Ta3N5 glass, reaction Ta-N + HF → Ta-F + H-N of one molecule with one Ta-N bond, at one 1.96 Å bond picked for a low transition state, with the attacked Ta bonded to 5 N, and the leaving N to 3 Ta at angles of 98° and 151° to the bond, in the product by r2SCAN+rVV10 (remark: a learned potential made the glass; other bonds change too; the molecule falls apart with no barrier; the attacked bond doesn't fully break) -> distance of the departing nitrogen atom from the attacked tantalum atom 2.10 Å, distance of the molecule's fluorine atom from the attacked tantalum atom 2.01 Å, distance between the attacking molecule's fluorine and the transferring hydrogen 2.02 Å, internuclear distance r from the migrating H to the leaving-group N 1.04 Å